First-principles data

orthorhombic NiCa2C4 (Ibam, no. 72) / r2SCAN / hole mass (along c): 0.28 m_e / hole mass (along b): 7.6 m_e / hole mass (along a): 11 m_e